Simulation summary

Calculations on the reaction Mo(Cp)* → Mo(cyclo[CCHCHCHCH])* + H* on Si-terminated tetragonal MoSi2(112) with RPBE//rev-vdW-DF2 (remark: this method puts whole depositions too far uphill) yield a reaction energy (each species adsorbed separately) of 0.18 eV.

With HSE06, we obtain for oxygen vacancy near the a-HfO$_{2}$/a-InGaZn$_{4}$O$_{7}$ interface (interface 2, depth 2.0 Å into a-InGaZn$_{4}$O$_{7}$, CN(Ga) = 1, CN(In) = 1, CN(Zn) = 2) (remark: one site in one model; this method missed its lab check) an isotropic Ga-69 hyperfine coupling of the atom with the most spin (charge state +1) of 1775.9 MHz.

With PBEsol, we obtain for a Ga atom occupying a Co lattice site in cobalt monosilicide (P2$_{1}$3) (remark: not checked against measurements; may not be converged with the cell's size) a formation energy relative to that of Ga's most stable site (extreme Co-rich limit, where a native defect costs no energy) of 4.27 eV, a formation energy relative to that of Ga's most stable site (extreme Si-rich limit, where a native defect costs no energy) of 0.20 eV and a formation energy relative to that of Ga's most stable site (chemical potentials midway between their two extremes) of 2.24 eV.

Calculations on an O atom (bonded to 3 Ga; 2.98 Å from the defect) at an O vacancy (charge 0; the missing O was bonded to 3 Ga; nearest metals Ga at 1.6 Å, Ga at 1.6 Å, Ga at 3.0 Å, Ga at 3.1 Å and Ga at 3.8 Å) in Ga$_{2}$O$_{3}$ with an amorphous structure with r2SCAN (remark: such values missed their lab check; a learned potential made the glass) yield a quadrupole coupling C_Q of ¹⁷O of 6.48 MHz and a field-gradient asymmetry η of 0.19.

Calculations on H$_{2}$S on clean Nb(110) (not dissociated, surface concentration 0.81E14 cm-2) with vdW-DF2 (remark: at best metastable, as a reacted form is lower in r2SCAN+rVV10) yield a shortest bond from adsorbate S to surface Nb of 2.65 Å.

With LAK + Boltzmann transport with a constant relaxation time, we obtain for BiPd$_{2}$O$_{4}$ (bismuth palladium oxide) (P-1) (crystal structure from r²SCAN, cell edges a, b, c in order of increasing length) (remark: the same calculation in r2SCAN missed its lab check on Hall coefficients for a constant mean free path; it has a gap, or nearly one, in some functional, so may be no metal; a component's sign depends on the scattering that is assumed; so anisotropic that a polycrystal's value can lie far from the mean) an ordinary weak-field Hall coefficient at 295 K (negative if electron-like) (averaged over directions) of -42.1 ×10⁻¹⁰ m³/C.

With transition-state theory on optB88-vdW//r²SCAN+rVV10, we obtain for the reaction [C5H4N]* + Ru(EtCp)(dmpd) → dmpd* + [C5H4N]Ru(EtCp)* (Ru(EtCp)(dmpd) = (2,4-dimethylpentadienyl)(ethylcyclopentadienyl)ruthenium) at a full inhibitor layer of pyridine (bound by pyridine → C5H4N* + ½ H2; 4.5 per nm²), less one molecule per cell, on clean (100)-oriented TiN surface (1.78 nm² surface unit cell, gas-phase pressure of 10 Pa) (remark: not checked against measurements; a structure isn't fully relaxed; from a constrained structure, not a true saddle; its electronic state is in doubt; with estimated vibrations) a log10 of the rate constant of the reaction from the adsorbed state in s⁻¹ (250 °C) of -51.2.

Calculations on BaAu (Pnma) (r2SCAN structure, axes b < c < a) with HSE06 + Boltzmann transport with a constant mean free path (remark: the same calculation in r2SCAN missed its lab check; the mean Hall coefficient's sign depends on the scattering that is assumed) yield an ordinary weak-field Hall coefficient at 295 K (negative if electron-like) (field along a) of -1.23 ×10⁻¹⁰ m³/C, an ordinary weak-field Hall coefficient at 295 K (negative if electron-like) (field along b) of -4.58 ×10⁻¹⁰ m³/C, an ordinary weak-field Hall coefficient at 295 K (negative if electron-like) (field along c) of 1.63 ×10⁻¹⁰ m³/C and an ordinary weak-field Hall coefficient at 295 K (negative if electron-like) (averaged over directions) of -1.39 ×10⁻¹⁰ m³/C.

With PBE0-D3(BJ)/SMD//B3LYP-D4 with 12 explicit outer waters, we obtain for the aqueous equilibrium [WO2F2(OH)(H2O)]⁻ ⇌ [WO2F2(OH)2]²⁻ + H⁺ (remark: the same calculation in ωB97M-V/SMD missed its lab check; the method's mean absolute error on like measurements is 2.2 log units; a structure keeps a stray imaginary mode) a pKa at 25 °C of 5.9.

With r2SCAN, we obtain for a native Si interstitial in beta-silicon nitride (P6$_{3}$/m) (charge -2, Cs symmetry, atom: the defect's Si, with 2 N and 4 Si as neighbours) an on-site force constant (stiffest axis, with all other atoms held) of 18.5 eV/Å², an on-site force constant (middle axis, with all other atoms held) of 9.11 eV/Å² and an on-site force constant (softest axis, with all other atoms held) of 7.20 eV/Å².

Calculations on N at an interstitial site in copper dialuminide (I4/mcm) (minimum-energy position, CN = 4 (N–Al), via dissociation of NH$_{3}$ into dissolved N and free H$_{2}$) with r²SCAN+rVV10 on rescaled r²SCAN geometries (remark: not checked against measurements) yield a solution energy (without zero-point energy) of -0.56 eV and a solution energy (with zero-point energy from r2SCAN) of -0.98 eV.

Calculations on a Cl atom occupying an O lattice site in monoclinic zirconium dioxide (charge state +1, at the O site coordinated by 3 Zr at 2.05–2.16 Å) with r2SCAN yield a Bader charge of O (one atom 3.9 Å from the defect's centre) of -1.35 e, a Bader charge of O (one atom 4.0 Å from the defect's centre) of -1.35 e, a Bader charge of O (one atom 4.3 Å from the defect's centre) of -1.34 e, a Bader charge of O (one atom 4.4 Å from the defect's centre) of -1.34 e and a Bader charge of O (one atom 4.5 Å from the defect's centre) of -1.34 e.

Calculations on wurtzite AlN in which Mg replaces 2.08% of the cations and O replaces 2.08% of the anions (cell and ions relaxed to zero stress, single Al$_{47}$MgN$_{47}$O SQS cell) with PBEsol (remark: the same calculation in r2SCAN+rVV10 missed its lab check) yield an optical permittivity perpendicular to c of 4.51 and an optical permittivity along c of 4.74.

Calculations on C on Al's site next to interstitial O in α-Al2O3 (R-3c) (charge -1, C1 symmetry, local vibrational mode: the 3rd highest of 3) with r2SCAN (remark: its lab check passed, but had no case like this) yield a harmonic wavenumber of 947 cm-1, a harmonic wavenumber (¹³C in place of ¹²C at the defect's C) of 939 cm-1 and a harmonic wavenumber (¹⁸O in place of ¹⁶O at the defect's O) of 938 cm-1.

Calculations on a vacancy of Zn in wurtzite ZnO (P63mc) (charge -1, spin 1/2, about Cs symmetry, nucleus: Zn with 4 O at 1.96 to 1.98 Å, 4.82 Å from the atom with the most spin, mean of 2 alike) with HSE06 yield a net spin on the atom (in its Voronoi cell) of 0.001 electrons, a net p spin on the atom (in its PAW sphere) of 0.001 electrons and a net d spin on the atom (in its PAW sphere) of 0.001 electrons.

Calculations on the nearest metal to an H on metal at interstitial H (charge -1) in amorphous oxide of In and Zn in the atomic ratio 1:1 with HSE06 ΔSCF on r²SCAN geometries (remark: not checked against measurements; a learned potential made the glass; some sites may ionize in a larger cell; some sites include a lasting rearrangement of the glass; most sites probably have a lower form) yield a scatter (1σ) of the core-level Zn 2p binding-energy shift (over 10 sites where that is Zn) of 0.26 eV.

Calculations on polar orthorhombic (Pca21) ZrO$_{2}$ with B on 6.25% of the cation sites and compensating vacancies on 1.56% of the O sites (cell and ions relaxed to zero stress, single Zr$_{30}$B$_{2}$O$_{63}$ SQS cell) with r2SCAN yield a mean static permittivity (at fixed strain) of 24.4, a static permittivity along the long axis a (at fixed strain) of 21.0, a static permittivity along b (at fixed strain) of 24.9 and a static permittivity along the polar axis c (at fixed strain) of 27.1.

Calculations on Ti migration by the vacancy mechanism in MoN (Pnma) (on Mo's site, paired with a vacancy of Mo, axes b < c < a) with r2SCAN yield a Bader charge of Ti (in the lowest state) of 1.83 e, a magnetic moment of Ti (in the lowest state) of 0.0 μB, a relaxation volume (in the lowest state) of -6.0 Å³, a shortest Ti-N distance (in the lowest state) of 2.08 Å and a shortest Ti-Mo distance (in the lowest state) of 2.67 Å.

Calculations on a complex of H at an interstitial site and a N atom occupying an O lattice site in zircon-type hafnium orthosilicate (charge +2, C1 symmetry, local vibrational mode: the 4th highest of 4, in a phonon gap) with r2SCAN yield a share of the mode's kinetic energy (on the defect's N) of 0.44, a share of the mode's kinetic energy (on an O 1.51 Å from the defect's N) of 0.37, a share of the mode's kinetic energy (on a Si 1.83 Å from the defect's N) of 0.04, a share of the mode's kinetic energy (on the defect's H) of 0.03 and an angle of the motion from the c axis (for the defect's N) of 18 degrees.

With LDA, we obtain for a (110) superlattice of rutile TiO2 and SnO2 (1 and 3 cation planes in turn, stress-free, space group Pm, the ideal rutile cell's axes a ≤ b, single domain at 0 K and fixed strain) (remark: the same calculation in r2SCAN+rVV10 missed its lab check; undoped rutile TiO2 comes out much too soft) a lowest principal static permittivity of 16.4, a middle principal static permittivity of 17.2 and a highest principal static permittivity of 52.2.

With HSE06-D3(BJ)//r²SCAN+rVV10, we obtain for the etch step COF2(g) → COF (on 1 O and 1 Ti) + F (on 1 Ti) (COF2 breaking its C-F bond) on bare anatase TiO2(101) (1.16 nm² cell) (remark: the saddle covers only a later part of the step) a calculated gap of the thin slab with its surface states (at the transition state) of 4.01 eV.

With transition-state theory on rev-vdW-DF2//r²SCAN+rVV10, we obtain for the reaction O-H* + Zr(NMe2)4 → O-Zr(NMe2)3* + HNMe2 (Zr(NMe2)4 = tetrakis(dimethylamido)zirconium) at a full inhibitor layer of (dimethylamino)trimethylsilane (bound by SiMe3(NMe2) + H* → SiC3H9* + C2H7N; 2.8 per nm²) on non-crystalline SiO$_{2}$ with 4.1 surface OH groups per square nanometer (1.45 nm² surface unit cell, gas-phase pressure of 10 Pa) (remark: not checked against measurements; one patch of a glass that a learned potential made; the slab has a lower form; with estimated vibrations) a Arrhenius activation energy of the reaction from the adsorbed state (250 °C) of 1.56 eV, a log10 of the rate constant of the reaction from the adsorbed state in s⁻¹ (250 °C) of -6.3, a log10 of the reverse rate constant in s⁻¹ (250 °C) of 7.0 and a log10 of the reaction probability per collision (250 °C) of -20.5.

With r2SCAN, we obtain for the Σ19 [1-10] symmetric tilt GB with boundary plane (116) in BCC Fe (remark: this method missed its lab check; r2SCAN probably overstates its magnetism) a grain boundary energy of 1.376 J/m² and an excess volume per area of 0.24 Å.

With rev-vdW-DF2//r²SCAN+rVV10, we obtain for the etch step (*Si)2(*SiH)GeH + F2(g) → (*Si)(*SiH)GeHF + *SiF (F2 breaking the Ge-Si back bond; Ge in place of the reacting Si atom) on dimer-reconstructed Si(100)-(2×1) surface with each dimer atom capped by one H (1.18 nm² supercell) (remark: not checked against measurements) a reaction energy (from the separated reactants to the product) of -5.79 eV.